First-principles data

TaNbFe6 (space group P4/mmm) by OFR2 -> density of states within about 0.4 eV of the Fermi level 0.972 states/eV per atom, spin polarisation near the Fermi level -31.57 %, largest spin moment on one atom 1.119 μB
AsLaORu (space group P4/nmm), Zr(La) center, 25% Zr doping by WC -> density of states within about 0.4 eV of the Fermi level 0.264 states/eV per atom
CaTi2O4 (space group Cmcm) by rMS-RPBEl -> density of states within about 0.4 eV of the Fermi level 0.400 states/eV per atom
Au4Cu5 (space group I4/mmm) by r2SCAN -> density of states within about 0.4 eV of the Fermi level 0.258 states/eV per atom
NbS₆Se₂W₃ (space group Imm2), Sb(Se) center, 1 out of 4 by HSE06+D3(BJ) -> density of states within about 0.4 eV of the Fermi level 0.284 states/eV per atom
LaIrSbO6 (space group P312), F substituting for O, 1 in 18 by r2SCAN -> density of states within about 0.4 eV of the Fermi level 0.309 states/eV per atom, spin polarisation near the Fermi level -58.48 %, net spin moment of the cell 2 μB, largest spin moment on one atom 0.418 μB
Co₃NiSi₂ (space group Pmn2₁), Pd(Co) center (site 2 of 3), 1 out of 12 by HSE06 -> density of states within about 0.4 eV of the Fermi level 0.220 states/eV per atom, spin polarisation near the Fermi level 4.59 %, net spin moment of the cell 13.44 μB, largest spin moment on one atom 1.656 μB
Zr3S2Te4 (space group P3m1), Nb substituting for Zr (site 2 of 3), 1 in 12 by r2SCAN+D3(BJ)-ATM (remark: doubtful) -> density of states within about 0.4 eV of the Fermi level 0.299 states/eV per atom
Au₂Nb₂Rh (space group Immm) by LDA -> density of states within about 0.4 eV of the Fermi level 0.730 states/eV per atom
Co₂Ga₃RuSc₃ (space group P31m), neutral Ga(Co) center, supercell size: 27 atoms by r2SCAN -> density of states within about 0.4 eV of the Fermi level 0.679 states/eV per atom, spin polarisation near the Fermi level -16.13 %, net spin moment of the cell 2.845 μB, largest spin moment on one atom 1.226 μB
Cu₂Ni (space group P3̄m1) by HSE06 -> density of states within about 0.4 eV of the Fermi level 0.414 states/eV per atom
AlAu₂Ba₆ (space group Fmmm), neutral V(Ba) center (9-fold site), supercell size: 27 atoms by PBEsol -> density of states within about 0.4 eV of the Fermi level 0.899 states/eV per atom
Ag₂BPd₆ (space group Fm3̄m) by PBEsol (remark: doubtful) -> density of states within about 0.4 eV of the Fermi level 0.537 states/eV per atom
Co3Ag (space group P-6m2), Mg substituting for Ag, 1 in 9 by r2SCAN+rVV10 (remark: doubtful: the cells may differ in a second way, such as a distortion that only some of them made, so their differences needn't come from the stated change) -> density of states within about 0.4 eV of the Fermi level 0.759 states/eV per atom, net spin moment of the cell 50.22 μB, largest spin moment on one atom 2.036 μB
Mo₁₄NbW (space group P4/mmm), neutral V(Mo) center (site 4 of 5), supercell size: 32 atoms by HSE06 -> density of states within about 0.4 eV of the Fermi level 0.469 states/eV per atom
CuSiY (space group P6₃/mmc) by r2SCAN -> density of states within about 0.4 eV of the Fermi level 0.417 states/eV per atom